Pt-Zn-Cd-Al compound Pt4ZnCd2Al (Fmm2, orthorhombic) / r²SCAN / cell volume per atom: 15.7 Å³ per atom
Ba-Ca-Mg-Sn compound BaCa2Mg2Sn2 (R-3m, rhombohedral) / r²SCAN / cell volume per atom: 31.1 Å³ per atom